First-principles data

When a (110)-oriented Zr$_{3}$ZnN surface (space group Cmcm) (6.4 Å thick) is calculated with r²SCAN+rVV10, the DOS near E$_{F}$ (about ±0.2 eV) is 0.999 states/eV per atom. We ran optPBE-vdW on BaCa$_{6}$ (space group R$\bar{3}$) and found that its DOS near E$_{F}$ (about ±0.2 eV) is 1.413 states/eV per atom. We ran r²SCAN+SOC on a (100)-oriented ScRu$_{2}$Ga$_{2}$ surface (space group P4/mbm) (10.6 Å thick) and found that its DOS near E$_{F}$ (about ±0.2 eV) is 0.487 states/eV per atom. When Ba$_{4}$Rh$_{2}$AuZn (space group P$\bar{6}$m2) is calculated with r²SCAN+rVV10, the DOS near E$_{F}$ (about ±0.2 eV) is 0.778 states/eV per atom.